Crystal; System; Functional; Remark; Energy to move that O into the electrode [eV]
ferroelectric o-phase (Pca21) Hf0.5Zr0.5O2 (001) layer between two grounded Hf-terminated HfN (111) contacts; 8 cation planes thick, ordered alloy, rock-salt HfN strained to fit the film, abrupt single-domain model, polarization counted from cubic fluorite, polarized from bottom to top, with one O moved from the film's outermost layer into the electrode at the top interface, one per 79 Å², neutral cell; r²SCAN+rVV10; "this method missed its lab check; the electrode is strained by up to 5.3%; the film became distorted at an interface"; 6.50
a shorted capacitor of polar (Pca21) Hf0.5Zr0.5O2 (001) between Ta(110) electrodes; 8 cation planes thick, ordered alloy, bcc Ta strained to fit the film, abrupt single-domain model, polarization counted from cubic fluorite, polarized from bottom to top, with one O moved from the film's outermost layer into the electrode at the bottom interface, one per 79 Å², neutral cell; RPBE on r²SCAN+rVV10 geometries; the same calculation in r2SCAN+rVV10 missed its lab check; 1.13
a shorted capacitor of polar (Pca21) Hf0.5Zr0.5O2 (001) between ZrN(001) electrodes; 8 cation planes thick, ordered alloy, rock-salt ZrN strained to fit the film, abrupt single-domain model, polarization counted from cubic fluorite, polarized from bottom to top, with one O moved from the film's outermost layer into the electrode at the top interface, one per 53 Å², neutral cell; PBEsol with a finer k-mesh on r²SCAN+rVV10 geometries; the same calculation in r2SCAN+rVV10 missed its lab check; 3.18
short-circuited CoAl(110)/ZrO2(001)/CoAl(110) capacitor with a ferroelectric Pca2_1 film; 8 cation planes thick, CsCl-type CoAl strained to fit the film, abrupt single-domain model, polarization counted from cubic fluorite, polarized from bottom to top, with one O moved from the film's outermost layer into the electrode at the bottom interface, one per 80 Å², neutral cell; PBEsol on r²SCAN+rVV10 geometries; "the same calculation in r2SCAN+rVV10 missed its lab check; the electrode is strained by up to 6.5%; an energy is sensitive to spin"; 3.07